Within r²SCAN, Ga2SiO5 [P21/m] is found to have an E<sub>form</sub> of -2.41 eV/atom.